First-principles data

- dissakisite-(La) (CaLaMgAl2Si3O13H): r2SCAN meta-GGA stiffness matrix element C44 65.7 GPa, stiffness matrix element C55 69.1 GPa, stiffness matrix element C66 96.3 GPa, stiffness matrix element C15 25.8 GPa, stiffness matrix element C25 5.7 GPa, stiffness matrix element C35 23.0 GPa